Simulation summary

crystal & case & method & remark & core-level Si 2p binding-energy shift (relative to the same atom without the defect) [eV] & initial-state part of the Si 2p shift (relative to the same atom without the defect) [eV] & final-state (screening) part of the Si 2p shift (relative to the same atom without the defect) [eV] \\
\hline
Si(001)–SiO₂ interface model 3 & Si atom (bonded to 4 Si at 2.39 to 2.56 Å; 1.9 Å from the defect's centre; 3.5 Å into the Si from the interface) at a Si vacancy with added H (charge +1; 3.1 Å into the Si from the interface) in a stack & PBEsol ΔSCF on HSE06 geometries & atoms' shifts narrowly missed their lab check; one small model of the interface; atoms move off their sites; the frozen core made Si's shifts 12% too large in test molecules & 0.44 & 0.83 & -0.39 \\